Simulation summary

- low-density non-crystalline InGaZnO₄ (mass density 4.75 g/cm³), Ga atom (neighbours O at 1.90, 1.91, 1.95, 2.06 and 2.15 Å; nearest metal In at 3.11 Å; 2.55 Å from the defect) at interstitial H (charge +1; as a hydroxyl; nearest metals Zn at 2.5 Å, Ga at 2.6 Å, Zn at 2.6 Å, In at 2.6 Å and In at 2.8 Å): LAK ΔSCF on r2SCAN geometries (remark: not checked against measurements; a learned potential made the glass; without the cell's charged background, about 0.2 eV higher per unit of positive charge) Ga 2p XPS binding energy shift vs. the mean over Ga atoms in the defect-free film 0.82 eV
- amorphous Ga2O3, Ga atom (neighbours O at 1.86, 1.88, 2.05 and 2.15 Å; H at 1.64 Å; nearest metal Ga at 3.07 Å; 1.64 Å from the defect) at an O vacancy holding one H (charge +1; as H on metal; the missing O was bonded to 3 Ga; nearest metals Ga at 1.8 Å, Ga at 1.8 Å, Ga at 2.6 Å, Ga at 3.1 Å and Ga at 3.4 Å): LAK ΔSCF on r2SCAN geometries (remark: not checked against measurements; a learned potential made the glass; without the cell's charged background, about 0.2 eV higher per unit of positive charge) Ga 2p XPS binding energy shift vs. the mean over Ga atoms in the defect-free film 0.66 eV